Calculated properties

compound, system, theory, final-state C–O bond length (shorter of the two bonds formed) [angstrom], length of the longer of the two newly formed C–O bonds in the product [angstrom]
α-cristobalite SiO2(101) terminated by 4.9 non-geminal single silanol groups per nm², "reaction O-Sc(C5H5)2* + O3 → O-Sc(C5H5)(C5H5O3)* (oxidant's insertion; following O-H* + ScCp3 → O-Sc(C5H5)2* + CpH; the grafted Sc is bonded to one O and one OH of the surface), surface cell area 1.63 nm²", r²SCAN+rVV10, 1.45, 1.46